{"formula": "isolated Pd atom on a single MoSe2 layer", "case": "unreacted adsorbed state", "xc": "HSE06+D3(BJ)//r²SCAN+rVV10", "remark": "the same calculation in r2SCAN+rVV10 missed its lab check", "adatom adsorption energy vs. free atom, sign chosen so that positive means bound [eV]": 2.21}